Computed values

Formula & Symmetry & Case & Theory & Vacuum work function [eV] \\
\hline
tetragonal ScTiO(110) & P4/nmm & 6.6 Å thick layer & HSE06 hybrid DFT & 3.19 \\
Nb4W5 & I4/mmm & (100) surface, 14.4 Å film & HISS & 3.80 \\
Fe2Co3Pd3 & P3m1 & (11-20) surface, 6.6 Å film & r2SCAN meta-GGA & 4.31 \\
orthorhombic CaYCu$_2$Ga$_4$(110) & Amm2 & 3.6 Å thick layer & DFT (PBEsol) & 3.17 \\